Crystal  Space group  Theory  Remark  Result
MgCo₂RuC  No. 123  r²SCAN  metallic, and in good metals electrons carry most of the heat  Pugh's ratio B/G 2.31; P-wave velocity VP 6.27 km s⁻¹; shear wave velocity 3.28 km s⁻¹; mean sound speed 3.67 km s⁻¹; θD 482 K; κL,min 1.4 W/(m K)
Rb₃Nb₆SBr₁₇  No. 15  r2SCAN+rVV10  -  minimum Nb–S interatomic distance 2.35 Å; minimum Nb–Br interatomic distance 2.58 Å; minimum Rb–Br interatomic distance 3.40 Å
CaCuGa  No. 12  r²SCAN  -  elastic stiffness constant C46 10.1 GPa
TaNbNi  No. 70  r²SCAN  -  free-carrier plasma energy without interband screening 2.83 eV; smallest eigenvalue of the unscreened plasma frequency tensor 2.53 eV; energy of the lowest-lying plasmon 19.91 eV; plasmonic FOM (−Re ε/Im ε) at 633 nm 0.11; fraction of incident sunlight absorbed by an opaque specimen 36 %; T_lum (film thickness 10 nm) 18 %
B-type Dy₂Si₂O₇  -  r²SCAN  -  average Dy Bader charge 2.28 e; average Si Bader charge 3.31 e; average O Bader charge -1.60 e
Cs₂RbHg₂F₇  No. 139  r²SCAN  -  energy offset between the first and second valence bands 0.00 eV
Zr2Ag2Al  Cmmm  r²SCAN  -  ε2 at 0.5 eV excluding the intraband (Drude) term 63; ε2 at 0.75 eV excluding the intraband (Drude) term 36; ε2 at 1 eV excluding the intraband (Drude) term 31; ε2 at 1.25 eV excluding the intraband (Drude) term 30; ε2 at 1.5 eV excluding the intraband (Drude) term 26; ε2 at 2 eV excluding the intraband (Drude) term 21
PtAg₅  No. 8  r²SCAN  -  DOS at EF with SOC 0.32 per eV per atom
ZrTa2Pd9  I4/mmm  r²SCAN  -  number of electrons in occupied 4d states per Zr atom 2.8; occupied Zr 4d band centre relative to EF -2.92 eV; number of electrons in occupied 5d states per Ta atom 3.7; occupied Ta 5d band centre relative to EF -3.21 eV; number of electrons in occupied 4d states per Pd atom 9.2; occupied Pd 4d band centre relative to EF -3.44 eV
MnZn₁₅  No. 187  r²SCAN  -  density of electronic states at εF 0.21 per eV per atom
Ni₂VS₃  No. 11  r2SCAN+rVV10  -  product of resistivity and electron mean free path along the least favourable axis 114 ×10⁻¹⁶ Ω m²; transport spin polarization 22 %
ScMg₈  No. 139  r²SCAN  -  average Sc Bader charge 0.82 e; average Mg Bader charge -0.10 e